Ru5Rh (C2/m) was studied in DFT (r2SCAN), where its lattice constant a equals 14.05 Å, its unit cell dimension b equals 2.702 Å, its c equals 9.746 Å, its volumetric mass density equals 12.45 g/cm^3, its nearest-neighbor distance averaged over all atoms equals 2.623 Å and its cell angle beta (conventional cell) equals 118.7 deg.
Within DFT (r2SCAN), LaNiGa3 (I-4m2) is found to have a lattice constant a of 4.227 Å, a c of 10.41 Å, a volumetric mass density of 7.264 g/cm^3, a nearest-neighbor distance averaged over all atoms of 2.644 Å and a minimum interatomic distance of 2.492 Å.
Within DFT (r2SCAN), a palladium-on-tantalum substitution (Pd_Ta) in rock-salt tantalum(IV) carbide (Fm-3m) (substitution level 1/16) is found to have a lattice constant a of 4.467 Å, a mean dopant-site bond length (CN = 6) of 2.271 Å and a volume change per atom of 0.311 %.
Within DFT (PBEsol), an aluminum-on-tin substitution (Al_Sn) in ordered Sn0.5Ge0.5N (Ima2) (substitution level 1/8) is found to have a lattice constant a of 5.600 Å, a unit cell dimension b of 7.689 Å, a c of 5.058 Å, a mean dopant-site bond length (CN = 3) of 1.945 Å and a volume change per atom of -1.266 %.
Within DFT (r2SCAN), Ti4CoCu3 (I4mm) is found to have a lattice constant a of 4.313 Å, a c of 11.90 Å, a volumetric mass density of 6.615 g/cm^3, a nearest-neighbor distance averaged over all atoms of 2.523 Å and a minimum interatomic distance of 2.493 Å.
Ba2TlNbO6 (I4/m) was studied in DFT (r2SCAN), where its lattice constant a equals 5.939 Å and its c equals 8.480 Å.
Within DFT (r2SCAN), Al substituting for In in Ba5InSi2 (Fmmm) (1 in 4) is found to have a lattice constant a of 12.19 Å, a unit cell dimension b of 12.19 Å, a c of 17.38 Å, a mean dopant-site bond length (CN = 8) of 3.704 Å and a volume change per atom of -0.418 %.
Within DFT (r2SCAN), a sodium-on-aluminum substitution (Na_Al) in Pt2CuAl (P4/mmm) (substitution level 1/8) is found to have a lattice constant a of 3.982 Å, a c of 3.497 Å, a mean dopant-site bond length (CN = 12) of 2.754 Å and a volume change per atom of 0.784 %.
NbWO5 (C2/c) was studied in DFT (r2SCAN), where its lattice constant a equals 8.464 Å, its unit cell dimension b equals 6.086 Å, its c equals 7.309 Å, its volumetric mass density equals 6.982 g/cm^3, its nearest-neighbor distance averaged over all atoms equals 1.917 Å and its cell angle beta (conventional cell) equals 115.7 deg.
A lithium-on-molybdenum substitution (Li_Mo) in A15 Mo3Pt (substitution level 1/24) was studied in DFT (r2SCAN), where its lattice constant a equals 4.976 Å, its mean dopant-site bond length (CN = 14) equals 2.865 Å and its volume change per atom equals -0.512 %.
Within DFT (r2SCAN), a tantalum-on-scandium substitution (Ta_Sc) in Sc2AgZn (P4/mmm) (substitution level 1/16) is found to have a lattice constant a of 3.366 Å, a c of 6.693 Å, a mean dopant-site bond length (CN = 14) of 3.069 Å and a volume change per atom of -1.075 %.
Within DFT (r2SCAN), Cd substituting for Cu (next to 3 Ag, 3 Co and 6 Cu) in CoAg2Cu (P3m1) (16.7% Cd) is found to have a lattice constant a of 2.764 Å, a c of 26.77 Å, a mean dopant-site bond length (CN = 12) of 2.848 Å and a volume change per atom of 2.524 %.
Within hybrid DFT (HSE06), Sb substituting for P in CaSnP2O8 (C2/m) (1 in 6) is found to have a lattice constant a of 8.096 Å, a unit cell dimension b of 5.375 Å, a c of 7.232 Å, a mean dopant-site bond length (CN = 4) of 1.860 Å and a volume change per atom of 2.440 %.
In2AlN3 (I-4m2) was studied in hybrid DFT (HSE06), where its lattice constant a equals 3.366 Å, its c equals 14.39 Å, its volumetric mass density equals 6.080 g/cm^3, its nearest-neighbor distance averaged over all atoms equals 2.036 Å and its minimum interatomic distance equals 1.935 Å.
CdZn2Se2Te (P3m1) was studied in DFT (r2SCAN), where its lattice constant a equals 4.220 Å and its c equals 10.36 Å.
Within DFT (r2SCAN), a magnesium-on-lithium substitution (Mg_Li) in ordered K2.5Li0.5Sb (R-3m) (substitution level 1/4) is found to have a lattice constant a of 6.029 Å, a c of 29.39 Å, a mean dopant-site bond length (CN = 2) of 2.701 Å and a volume change per atom of 1.818 %.